Computed values

Compound	Space group	System	Functional	E_f [eV]
MgTe	R-3m	neutral Te vacancy, 28-atom cell, Mg-rich	rVV10	1.52
Tl₂SeCl₂Br₄	I4/m, no. 87	neutral Br antisite on the Cl site (Br_Cl), 36-atom supercell, elemental reference states	PET-OMat-S (machine-learned potential)	0.34